Simulation summary

HSE06 gives the La(Hf)–Lu(Hf) center in m-hafnium(IV) oxide (remark: the host may rearrange around La_Hf–Lu_Hf(+2); shallow levels aren't counted) a highest stable charge state of 2 e.
r2SCAN+rVV10 predicts that a dilute Si solute in In3Te4 in R-3m (remark: it replaces In; with a chemical potential of -0.52 eV for the replaced atom) has an enthalpy of solution from the pure element of 0.65 eV.
HSE06 predicts that the V(O)–V(Sn) center in rutile tin(IV) oxide in P42/mnm (remark: v_O–v_Sn can rearrange into a lower defect; v_Sn(-4) may not be converged; v_Sn can rearrange into a lower defect) has a binding energy (n-type limit, EF = Ec, energy cost of separating the pair) of 3.99 eV.
r2SCAN predicts that the (111) surface plane of Cu2O4Sc in C2/c (terminated by Cu over 2 O, from the bulk band edges) has an E_vac − E_CBM of 5.3 eV.
r2SCAN+rVV10 gives the (20-1) surface plane of Hg3S4Tl2 in C2/c (terminated by Tl over S, Hg, Tl, HgS2 and S) a change in distance of the outermost Tl atoms from the slab midplane on relaxation of -3.56 angstrom.
HSE06 gives the (111) surface plane of bismuth platinate pyrochlore (terminated by 3 O over BiPt3, from the bulk band edges) a valence band maximum below the vacuum level of 5.2 eV.
r2SCAN+U gives the (111) surface plane of Ni2TiO4 (nickel orthotitanate) in Fd-3m (terminated by half a plane of Ni over 4 O) a surface energy of 2.0 J m-2.
r2SCAN gives the (001) surface of Ba2Al7Si in P-4m2 (ending in half a plane of Ba over Al and AlSi and, on the other side, ending in half a plane of Ba over Al and 2 Al) a mean specific surface energy of 1.01 J m-2 and an average tensile surface stress (τ11 + τ22)/2 of 1.3 N/m.
HSE06 gives the Sn(In) defect in In3Sc3Se8Zr in R-3m a charge-state transition level (+/0) referenced to the VBM of 0.28 eV and a charge-state transition level (+/0) under the CBM of 0.01 eV.
r2SCAN+rVV10 gives the (331) surface plane of antifluorite disodium telluride (terminated by Na over Te) a surface energy of 0.3 J m-2.
r2SCAN predicts that the (210) surface plane of Rh2Sn in Pnma (terminated by RhSn over Rh) has a WF of 4.7 eV.
r2SCAN predicts that the (103) surface of NdRu2P2 in I4/mmm (ending in Ru over P) has a WF of 4.1 eV.